When monoclinic TlYSiS$_4$ [P2$_1$/m] is calculated with r²SCAN+rVV10 shifted to the HSE06 gap, the refractive index n for 589 nm light polarised nearly normal to the b–c plane is 2.47, the RI at 589 nm (along b) is 2.50 and the RI at 589 nm (10° from the c axis) is 2.54.
When orthorhombic Sr$_3$LaCu$_4$O$_8$ [Pmc2$_1$] is calculated with r2SCAN, the bulk modulus is 114 GPa.
We ran r²SCAN+rVV10 on triclinic C$_{12}$H$_{14}$O$_2$ [P-1] and found that its hole effective mass at 2 degrees from the crystallographic a direction is 2.1 m0 and its hole mass along an axis tilted 12° from [01−1] is 23 m0.
We ran r²SCAN+rVV10 on C24H30N8O6S2 [P-1] and found that its EFG V$_{zz}$ (S) is -1.40 ×10²¹ V/m², its η$_Q$(S) is 0.34, its absolute value of the nuclear quadrupole coupling constant of sulfur is 2.34 MHz and its highest NQR transition frequency for S is 1.19 MHz.
When KBaMnBr5 [C2/c] is calculated with r²SCAN+U+rVV10, the absolute value of the nuclear quadrupole coupling constant of barium is 50.8 MHz, the highest NQR transition frequency for Ba is 26.6 MHz, the EFG V$_{zz}$ (Mn) is 1.00 ×10²¹ V/m², the η$_Q$(Mn) is 0.04, the absolute value of the nuclear quadrupole coupling constant of manganese is 7.96 MHz and the highest NQR transition frequency for Mn is 2.39 MHz.
When InGa2SnS6 [C2/c] is calculated with r2SCAN, the ρ × λ (worst axis) is 336 ×10⁻¹⁶ Ω m².
We ran r2SCAN on tetragonal NbCo$_3$Ga$_2$ [P4/mmm] and found that its 4p orbital population per Ga atom (occupied states) is 2.4 and its band center ε_4p − E$_F$ of occupied Ga states is -4.44 eV.
We ran r2SCAN on tetragonal Sc$_2$CuIn$_8$ [P4/mmm] and found that its absolute value of the nuclear quadrupole coupling constant of copper is 4.60 MHz and its highest NQR transition frequency for Cu is 2.30 MHz.